DFT results

solid Zn(C9H16NO2)2 (C9H16NO2 has SMILES COCCCN=C(C)C=C(C)[O-]), molecular crystal, space group P2/c, 2 formula units per primitive cell
functional: PBE0-D4//rev-vdW-DF2
remark: the same calculation in rev-vdW-DF2 missed its lab check on differences between like compounds; melting and decomposition are ignored; this method overstates metal-organics' vapor pressures, on average over tenfold; a very soft mode may overstate the entropy and pressure
log10 of the vapor pressure in Pa (25 °C): -2.1
log10 of the vapor pressure in Pa (125 °C): 3.9
log10 of the vapor pressure in Pa (175 °C): 5.9
log10 of the vapor pressure in Pa (225 °C): 7.5
sublimation temperature at a vapor pressure of 1 Torr: 362 K

rutile SnO2(110) fluorinated to a coverage of 9.3 F atoms/nm², top Sn atom (originally bonded to 5 O and 1 F) carrying 3 Cl (the surface has 3 F fewer), lateral cell area of 1.29 nm²
functional: r2SCAN+rVV10
remark: a state may be metastable; sensitive to the slab's thickness
Bader charge of the Sn atom: 2.25 e
total Bader charge of the ligands: -1.49 e
outward displacement of the Sn atom: 2.14 Å
length of the Sn atom's shortest bond to the surface: 2.06 Å
number of the Sn atom's remaining bonds to the surface: 2

tetragonal copper dialuminide in I4/mcm, tetragonal, F-O pair (interstitial F and interstitial O), θ-phase supercell with 96 lattice sites
functional: r2SCAN
remark: not checked against measurements; only an order of magnitude, with no vibrational entropy
log10 of the equilibrium pairing constant (the pairs' concentration over the product of the lone atoms', all per host atom, in dilute solution at 100 °C): 5.2
log10 of the equilibrium pairing constant (the pairs' concentration over the product of the lone atoms', all per host atom, in dilute solution at 400 °C): 3.2

tetragonal diplatinum silicide in I4/mmm, tetragonal, 0.2 atomic percent excess platinum
functional: r2SCAN + dilute-defect thermodynamics
remark: this method missed its lab check on diffusion in compounds
effective activation energy at 300 °C of diffusion by the Pt vacancy, formation plus migration (along c): 3.57 eV
effective activation energy at 300 °C of diffusion by the Pt interstitial, formation plus migration (along c): 3.30 eV

Cl atom elimination from WCl4 upon gas-phase electron capture to leave the WCl3⁻ anion
functional: r2SCAN-D4//ωB97X-D3(BJ)
remark: not checked against measurements
thermochemical threshold energy at 0 K: 2.29 eV

gas-phase elimination of an atomic fluorine anion from CFBr3⁻ to leave CBr3
functional: ωB97M-V//ωB97X-D3(BJ)
remark: not checked against measurements
dissociation energy at 0 K: 2.48 eV

chlorine adatom layer on the TiN(100) surface exposing both nitrogen and titanium, simulation cell of 1.07 nm² in the surface plane
functional: rev-vdW-DF2
remark: not checked against measurements; a forced packing, past saturation
mean formation energy per adsorbate (13.0 per nm², against Cl2(g)): -1.25 eV
mean formation energy per adsorbate (14.9 per nm², against Cl2(g)): -0.70 eV

alpha-beryllia, yttrium on the beryllium site (Y_{Be})
functional: G0W0 from r2SCAN + r2SCAN relaxation energies
remark: less sure for a partly filled d or f shell; the host's gap may be too narrow; the carriers probably lie mostly on the host's atoms; not converged with the cell's size; not checked against measurements
transition level above valence band (-1/-2): 9.58 eV